HSE run on c-boron nitride, boron-site vanadium, q = -1, S = 3/2, approximately C_3v symmetry finished: net spin on all the B atoms = 0.42 electrons, net spin on all the N atoms = 0.34 electrons, net spin on all the V atoms = 2.25 electrons